## Hf2Ni2GaBi (I-42d), (010)-oriented surface, 8.5 Å film
DFT-r2SCAN results
VBM depth below vacuum: 4.03 eV

## MoFe2Al (Fm-3m)
MGGAC results
remark: not the ground state; doubtful
calculated bandgap: 0.00 eV